r2SCAN+rVV10 gives the band of the C-H stretch of CH bonded to two C and Hf (10 modes per cell) at the reacting site before the step O-Hf(C5H5)2Cl* + H2O → O-Hf(C5H5)2(OH)* + HCl (earlier: HfCp2Cl2 binds at O-H and loses Cl as HCl) on OH-terminated α-cristobalite SiO2(101) with 4.9 single Si-OH groups per nm² (supercell cross-section 1.6 nm²) an average length of the stretching bonds of 1.080 Å and a Cartesian interatomic force constant along the bond of 33.9 eV/Å².